Computed values

Formula & Symmetry & Functional & Remark & Energy relative to the wurtzite structure [meV/atom] \\
\hline
GaN & P6$_{3}$/mmc, hexagonal & r2SCAN+D3(BJ) & doubtful: it includes the strain energy of another functional's geometry & 528.2 \\
rocksalt LaN & Fm$\bar{3}$m, cubic & rSCAN & doubtful: it includes the strain energy of another functional's geometry & -14.59 \\
BeTe & P4$_{2}$/mnm, tetragonal & DFT (r2SCAN) & - & 63.77 \\
AlN & P63/mmc & HSE12 & doubtful: it includes the strain energy of another functional's geometry & 323.2 \\
rocksalt MgSe & - & PBEsol+D4 & - & -81.05 \\